First-principles data

| Formula | System | Theory | Remark | Result |
|---|---|---|---|---|
| gas-phase ligand exchange CrO2Cl2 + Al(N(CH3)2)3 → CrO2(N(CH3)2)Cl + Al(N(CH3)2)2Cl | - | transition-state theory with Eckart tunneling on r2SCAN-D4//ωB97X-D3(BJ) | not checked against measurements; part of the path wasn't followed, so the barrier may be higher; overstated, as the saddle lies below the reactants | log10 of the rate constant in cm³ molecule⁻¹ s⁻¹ (100 °C, high-pressure limit) -9.7; log10 of the rate constant in cm³ molecule⁻¹ s⁻¹ (200 °C, high-pressure limit) -10.4; log10 of the rate constant in cm³ molecule⁻¹ s⁻¹ (300 °C, high-pressure limit) -11.3; log10 of the rate constant in cm³ molecule⁻¹ s⁻¹ (400 °C, high-pressure limit) -11.9 |
| the gas-phase dissociative ionization e⁻ + S(NHMe)(NEtMe) → S(NHMe)⁺ + NEtMe + 2 e⁻ | - | PBE0-D3(BJ)//ωB97X-D3(BJ) | not checked against measurements | thermochemical threshold energy at 0 K 10.27 eV |
| a-Al₂O₃ (7.2 F/nm²) | O atom (bonded to Ru, and to Al of the surface) of intact adsorbed RuO4, coverage 0.90 per nm² | PBEsol ΔSCF on r2SCAN+rVV10 geometries | its lab check passed, but had no case like this; one small patch, and a learned potential made the glass; the surface is metastable, as it has a lower form; less sure, as electrons probably drifted into a level that the hole pulls down | core-level O 1s binding energy (from the vacuum level of the adsorbate-free surface, calibrated to one measured line) 539.06 eV; core-level O 1s binding-energy shift (relative to the substrate's own line) 1.32 eV |
| gaseous Pt(OH)(Me-amd) | name: (N,N'-dimethylacetamidinato)(hydroxo)platinum | binary-encounter-Bethe (BEB) theory on G0W0 levels//ωB97X-D3(BJ) | not checked against measurements | peak total electron-impact ionization cross section 25.8 Å²; electron energy at the peak of the ionization cross section 76 eV |
| Cu(P(CH3)3)(acac) adsorbed on Al-terminated θ-CuAl2(001) precovered with 15.9 Al per nm² | 1.83 nm² cell, acac: acetylacetonate | rev-vdW-DF2 | an adsorbed state may be short-lived | Cu-P bond length within the adsorbate 2.28 Å; longest C-P bond length within the adsorbate 1.84 Å |
| clean monoclinic HfO₂(001) slab | surface Hf atom (bonded to 4 O, and to O of the adsorbate; 0.9 Å below the adsorbate-free surface's top heavy atom) beside intact adsorbed H2O2, coverage 0.95 per nm² | r2SCAN ΔSCF on r2SCAN+rVV10 geometries | its lab check passed, but had no case like this; the surface is metastable, as it has a lower form; its calibration, in a metal, may not carry over; at best metastable, as a reacted form is lower; a bond of the surface opens; less sure for a transition metal in a compound | core-level Hf 4f7/2 binding energy (from the vacuum level of the adsorbate-free surface, calibrated to one measured line) 22.34 eV |
| WSe₂ (tungsten(IV) selenide) | primary knock-on tungsten atom, 2H polytype, bonded to 6 Se, 150-atom cell at 0 K, at r2SCAN+rVV10's lattice, kicked about 3° off the line of one of its bonds, towards that neighbour, 3° from pointing at a bonded neighbour, 131° from the c axis, on a line that passes 0.1 Å from the Se atom 2.5 Å ahead, one trajectory after a recoil of 17.2 eV | r2SCAN molecular dynamics | - | kinetic energy of the struck atom (at 10.64 fs) 14.53 eV; kinetic energy of the struck atom (at 13.53 fs) 12.77 eV; kinetic energy of the struck atom (at 19.99 fs) 7.76 eV; kinetic energy of the struck atom (at 30.05 fs) 2.43 eV; kinetic energy of the struck atom (at 41.95 fs) 1.04 eV; kinetic energy of the struck atom (at 63.19 fs) 0.67 eV |
| amorphous In-Ga-Zn oxide (In:Ga:Zn = 5:1:6) | H atom (of a hydroxyl; nearest O at 0.974 and 2.11 Å; its O has Zn at 2.01 Å (which has 4 O), Zn at 2.08 Å (4 O), Zn at 2.14 Å (5 O)) at interstitial H (charge +1; as a hydroxyl; nearest metals Zn at 2.5 Å, Zn at 2.5 Å, Zn at 2.5 Å, Zn at 2.6 Å and Zn at 2.8 Å) | LAK on r2SCAN geometries | such values missed their lab check, which had only other elements; a learned potential made the glass; includes a lasting rearrangement of the glass | quadrupole coupling C_Q of ²H 0.273 MHz; field-gradient asymmetry η 0.01 |
| a-InGaZnO (In:Ga:Zn = 1:3:6) | O atom (of a hydroxyl; neighbours Ga at 1.88 Å (which has 4 O), Zn at 2.03 Å (4 O); H at 0.985 Å; 0.99 Å from the defect) at interstitial H (charge -1; as a hydroxyl; nearest metals Zn at 2.2 Å, Zn at 2.4 Å, Ga at 2.4 Å, Zn at 2.7 Å and Zn at 2.8 Å) | r²SCAN | such values missed their lab check; a learned potential made the glass; metals trap two of the electrons, and in HSE06 such forms are almost never as stable as charge +1; includes a lasting rearrangement of the glass | quadrupole coupling C_Q of ¹⁷O -5.51 MHz; field-gradient asymmetry η 0.51 |
| gas-phase ligand exchange Cu(hfac)(cod) + AlH3 → CuH(cod) + AlH2(hfac) | cod: 1,5-cyclooctadiene, hfac: hexafluoroacetylacetonate | PBE0-D3(BJ)//ωB97X-D3(BJ) | not checked against measurements | transition-state enthalpy at 298 K (relative to the separated reactants, singlet path, step 2 of 2) -126.7 kJ/mol |
| reactant adduct in the vapor-phase protolysis step Ta(CH₃O)₂F₃ + CH₃OH → Ta(CH₃O)₃F₂ + HF | singlet | PBE0-D3(BJ)//ωB97X-D3(BJ) | not checked against measurements | enthalpy at 298 K relative to the separated reactants -81.7 kJ/mol |
| wurtzite-phase CdSe (P6_3mc) with an Br concentration of 2.4×10²⁰ cm⁻³ (1.39% of the Se sites) | periodic array of neutral dopants, at the undoped r2SCAN+rVV10 lattice, no spin-orbit coupling | LAK on r2SCAN geometries | not checked against measurements | Fermi level above the conduction band edge 0.732 eV |